Ti2ZrSi3O12 in P1, triclinic by SCAN (remark: doubtful: it includes the strain energy of another functional's geometry) -> mixing energy relative to TiSiO4 and ZrSiO4 in the P2 structure 0.374 meV atom⁻¹
NaCl-type NaI, (110) surface plane, thickness t = 4.5 Å by vdW-DF-cx -> surface energy σ 0.3 J m-2
tetragonal WSi2, (101) surface plane, thickness t = 14.9 Å by DFT (PBE) -> surface energy σ 2.1 J m-2
PtZrSe2Te2 in Pm, monoclinic, 2D slab, 2L by vdW-DF-cx -> DOS within ~0.2 eV of EF 0.175 states/eV per atom